First-principles data

Task: estimate the r2SCAN+rVV10 result for PmBiO2Br2 (P4mm) (remark: 4f levels left out).
Answer: calculated band gap including spin-orbit coupling 2.25 eV and calculated minimum vertical band gap in the presence of SOC 2.53 eV

Task: estimate the r2SCAN+rVV10 with dielectric-dependent hybrid r2SCAN band edges result for I-42d ZnSnAs2(101) on I-42d AgInS2(101), fit 2 (remark: this method missed its lab check).
Answer: VBM of ZnSnAs2 relative to AgInS2 0.71 eV and CBM of ZnSnAs2 relative to AgInS2 -0.42 eV

Task: estimate the r2SCAN with HSE06 band edges result for antisite O on the F sublattice in Al2Sn(BO3)2F2 (I41/amd) (growth conditions giving the lowest defect formation energy).
Answer: formation energy at the VBM for charge state +1 2.77 eV, formation energy at the VBM for charge state 0 2.82 eV and formation energy at the VBM for charge state -1 4.33 eV

Q: What does r2SCAN give for Y5InSi2 (I4/mcm)?
A: The formation energy from the elements is -0.7 eV atom⁻¹.

Task: estimate the r2SCAN result for In4Ga3Sn (Pc).
Answer: energy above the hull (EAH) 73 meV atom⁻¹

Q: What does r2SCAN + spin-orbit coupling give for MnAlSiO5 (Pnnm)?
A: The Mn orbital moment for magnetization along the b axis is -0.006 Bohr magnetons.

Task: estimate the r2SCAN result for amorphous SiO2/largely crystalline HfO2 with a layer of P-Nb oxide containing 75% P and 25% Nb (remark: a learned potential made the glass).
Answer: gate threshold voltage shift -0.595 V

Task: estimate the r2SCAN result for Ir-193 Mossbauer data on KFeIrP2 (I-4m2).
Answer: Ir quadrupole splitting 2.86 mm/s, electric field gradient V_zz at Ir 18.6 ×10²¹ V/m² and Ir-site field-gradient asymmetry parameter 0.02